First-principles data

r²SCAN predicts that Lu2Ti2O5Se2 (I4/mmm) has a me* (∥ ab) of 0.61 m₀.